Relaxed structures from a DFT study of an O vacancy in amorphous In-Zn oxide (In:Zn = 2:1)

They can include metastable forms and reference structures, such as a clean host or a free molecule. Learned potentials proposed many of the starting structures, and made any amorphous part.

A periodic cell (In48O95Zn24, charge +2), relaxed in HSE06:
167
Lattice="13.0295 0 0 0 13.0295 0 0 0 13.0295" pbc="T T T"
O 0.381 11.792 0.143
O 12.93 2.514 0.245
O 11.09 5.307 0.284
O 6.274 6.377 0.48
In 2.049 2.383 0.578
O 9.45 2.665 0.59
O 0.347 6.79 0.597
Zn 1.707 5.379 0.785
O 10.174 8.13 0.759
O 4.224 1.961 0.914
O 3.196 6.693 0.935
In 12.231 10.283 0.96
Zn 2.161 11.853 1.026
Zn 4.739 0.051 1.125
In 6.773 8.347 1.085
O 5.021 9.481 1.096
In 12.435 0.487 1.185
In 8.043 1.27 1.278
In 11.234 3.537 1.362
In 6.883 4.56 1.432
In 1.702 8.267 1.391
O 7.932 10.178 1.514
O 6.61 12.621 1.585
O 1.512 0.68 1.676
O 8.726 5.387 1.823
In 11.662 6.822 1.772
O 2.204 3.951 1.924
O 11.405 11.835 1.993
O 2.2 10.17 2.185
O 12.689 8.805 2.282
O 6.761 2.519 2.413
Zn 9.32 9.043 2.463
O 11.626 1.883 2.554
Zn 4.729 2.832 2.56
O 3.875 12.232 2.616
O 5.3 4.774 2.803
In 3.876 6.423 2.849
O 11.755 4.961 2.86
O 7.749 7.848 2.911
In 4.308 10.157 2.959
O 8.866 0.428 3.088
Zn 2.577 0.474 3.343
O 1.934 7.195 3.293
In 7.549 11.624 3.253
O 10.471 7.622 3.385
Zn 10.432 11.964 3.578
O 4.732 8.071 3.747
Zn 2.298 3.782 3.812
In 8.97 6.167 3.773
O 3.42 2.17 3.896
Zn 1.563 10.666 3.93
O 9.247 10.483 3.997
O 6.116 10.43 4.196
In 7.336 1.776 4.313
In 10.537 1.794 4.253
In 12.09 8.537 4.341
O 8.914 3.017 4.594
O 3.486 5.28 4.634
In 6.587 8.329 4.556
O 1.415 12.524 4.574
In 12.046 4.793 4.873
O 3.447 10.476 4.947
In 5.515 4.949 4.987
O 7.188 6.193 5.025
O 11.164 13.016 5.033
O 7.004 12.925 5.103
In 1.733 6.411 5.199
O 0.535 9.673 5.159
O 1.143 4.274 5.345
O 12.691 6.755 5.296
O 5.931 2.948 5.374
Zn 4.346 1.796 5.544
O 10.096 5.635 5.524
Zn 13.008 0.27 5.583
Zn 5.364 11.706 5.573
O 11.426 3.04 5.739
Zn 9.261 9.83 5.901
O 11.011 9.036 6.112
Zn 2.535 12.051 6.123
O 4.121 0.039 6.229
O 7.722 8.527 6.308
In 3.183 9.097 6.414
In 9.526 3.745 6.487
O 0.963 1.397 6.819
In 1.954 3.162 6.955
O 2.418 7.247 6.961
Zn 10.596 12.676 6.984
O 5.393 5.441 7.078
In 11.215 7.128 7.06
In 12.926 10.152 7.096
O 9.357 1.157 7.23
In 7.601 6.404 7.216
O 9.164 11.298 7.217
In 7.626 12.859 7.231
O 3.903 2.67 7.316
O 2.026 10.576 7.336
O 12.474 12.172 7.295
O 7.79 4.341 7.379
O 4.907 8.488 7.357
Zn 6.554 9.523 7.502
O 6.019 11.386 7.451
In 5.963 3.392 7.645
O 6.312 1.325 7.898
O 12.57 5.709 7.888
Zn 4.312 0.719 8.129
O 12.747 8.375 8.098
O 9.452 6.729 8.152
In 4.407 6.747 8.34
O 10.294 3.895 8.458
Zn 1.04 6.834 8.526
In 0.525 0.447 8.64
In 12.4 3.868 8.717
Zn 10.031 1.933 8.865
O 1.476 3.662 8.902
O 2.59 13 8.922
O 12.023 1.833 9.198
Zn 2.294 10.949 9.235
O 7.25 9.688 9.306
In 9.17 10.835 9.335
O 6.366 6.61 9.448
O 7.714 12.48 9.503
O 2.825 6.316 9.571
O 0.416 10.733 9.74
In 5.795 11.376 9.7
O 6.049 3.289 9.76
In 9.946 5.522 9.77
O 10.305 9.205 9.798
O 10.735 12.267 9.848
In 6.864 1.368 10.007
In 12.349 8.933 10.109
O 3.885 10.572 10.129
O 5.027 0.335 10.153
O 8.889 1.956 10.449
In 2.639 4.331 10.524
O 0.543 7.314 10.526
O 11.804 4.163 10.732
In 6.525 8.382 10.711
O 0.776 0.54 10.814
In 6.437 4.967 10.852
In 3.029 0.331 10.978
Zn 2.413 7.706 11.094
O 10.691 6.883 11.19
In 12.456 11.885 11.216
In 9.515 0.052 11.329
In 12.393 2.14 11.311
O 8.526 5.057 11.277
O 4.573 7.994 11.357
O 2.979 2.375 11.605
O 4.433 4.823 11.579
O 6.081 10.455 11.664
O 9.013 11 11.738
In 12.558 5.877 11.787
In 9.842 9.062 11.859
Zn 8.654 3.174 11.968
O 1.334 4.761 12.014
O 11.805 9.904 12.017
O 7.96 8.037 12.21
In 4.049 10.017 12.221
O 11.342 0.509 12.265
O 7.767 0.432 12.394
Zn 4.794 2.982 12.373
O 2.212 9.031 12.489
O 6.691 3.518 12.608
Zn 4.543 6.523 12.629
O 3.556 12.184 12.675
In 9.256 6.314 12.901
In 7.349 11.414 12.956
